DFT results

When Nb6CS2 in P21/c is calculated with r²SCAN, the spectral width of the hyperbolic regime is 0.00 eV and the average interband contribution to Im(ε) in the 800–2500 nm range is 57.